Simulation summary

compound & symmetry & method & bulk modulus [GPa] \\
\hline
ordered Hf$_{0.5}$Ti$_{0.5}$S$_{2}$ & #4 & PBEsol & 73 \\